Task: estimate the DFT (r2SCAN) result for YScS3 (No. 62) (600 K).
Answer: median speed (heat carriers along the best direction) 2.0 km/s and median lifetime (heat carriers along the best direction) 1.2 ps

Q: What does r²SCAN+rVV10 give for Ba2CaAl2P4 (No. 12)?
A: The rms displacement along one axis at 0 K (Ba) is 0.041 Å, the rms displacement along one axis at 0 K (Ca) is 0.051 Å, the rms displacement along one axis at 0 K (Al) is 0.052 Å and the rms displacement along one axis at 0 K (P) is 0.051 Å.

Task: estimate the HSE06 + spin-orbit coupling result for electron carriers in Na2TiOS2 (No. 14) (remark: The electrons are so heavy that they may hop rather than move in bands, which the calculation assumes).
Answer: Seebeck coefficient at 600 K (doping 1e+18 per cm³) -808 μV/K, Seebeck coefficient at 600 K (doping 1e+19 per cm³) -610 μV/K, Seebeck coefficient at 600 K (doping 1e+20 per cm³) -411 μV/K and Seebeck coefficient at 600 K (doping 1e+21 per cm³) -215 μV/K

Task: estimate the r²SCAN+rVV10 result for TlTmSe2 (R-3m).
Answer: mean phonon frequency (Tl) 44 cm-1, mean phonon frequency (Tm) 101 cm-1 and mean phonon frequency (Se) 134 cm-1

Task: estimate the HSE06 + spin-orbit coupling result for electron carriers in Ba2InGaS5 (No. 36).
Answer: highest power factor over relaxation time (300 K) 8.8 ×10¹⁰ W/(m K² s), highest power factor over relaxation time (600 K) 18 ×10¹⁰ W/(m K² s) and highest power factor over relaxation time (900 K) 28 ×10¹⁰ W/(m K² s)

Task: estimate the DFT (r2SCAN) result for MgGeN2 (magnesium germanium nitride) (No. 122).
Answer: mean phonon frequency (Mg) 338 cm-1, mean phonon frequency (Ge) 279 cm-1 and mean phonon frequency (N) 582 cm-1

Task: estimate the r²SCAN + spin-orbit coupling result for BaCu2SnS4 (CBTS) (No. 152) (remark: The undoped crystal's own electrons and holes change the coefficient by 10 μV/K or more up to 10¹⁹ per cm³ at 900 K, and the second set's often at heavier doping and lower temperature too. Those values, of which some even have their sign reversed, hang on the gap, and on giving electrons and holes the same relaxation time. r2SCAN usually makes a gap too narrow. HSE06 gives these bands a gap of 1.60 eV).
Answer: undoped Seebeck coefficient (a, 600 K) -463 μV/K, undoped Seebeck coefficient (a, 900 K) -333 μV/K, undoped Seebeck coefficient (c, 600 K) -612 μV/K and undoped Seebeck coefficient (c, 900 K) -418 μV/K

Q: What does DFT (r2SCAN) give for CaP (calcium monophosphide) (No. 189) (300 K)?
A: The lattice thermal conductivity is 8.6 W/(m K), the isotopically pure lattice thermal conductivity is 8.7 W/(m K), the lattice thermal conductivity in 100 nm grains is 5.9 W/(m K), the lattice thermal diffusivity is 5.5 mm²/s, the isochoric heat capacity is 1.57 MJ/(m³ K) and the heat capacity weighted anharmonic linewidth percent of frequency is 1.1.

Task: estimate the r²SCAN + spin-orbit coupling result for SrMg2As2 (No. 164).
Answer: undoped Seebeck coefficient (a, 900 K) -508 μV/K and undoped Seebeck coefficient (c, 900 K) 391 μV/K

Q: What does DFT (r2SCAN) give for InAl3(BO3)4 (No. 155)?
A: The largest longitudinal e is 0.40 C/m², the largest longitudinal d is 1.5 pC/N, the largest shear d is 3.3 pC/N, the size of hydrostatic d is 0.0 pC/N, the largest longitudinal g is 18.1 mV m/N and the largest thickness coupling k2 is 0.4 %.

Task: estimate the DFT (r2SCAN) result for Ag6SeF12 (No. 148).
Answer: energy of formation -1.36 eV per atom

Task: estimate the r²SCAN + spin-orbit coupling result for electron carriers in YBi2O4Cl (No. 123).
Answer: Seebeck coefficient at 900 K (doping 1e+18 per cm³) -497 μV/K, Seebeck coefficient at 900 K (doping 1e+19 per cm³) -302 μV/K and Seebeck coefficient at 900 K (doping 1e+20 per cm³) -129 μV/K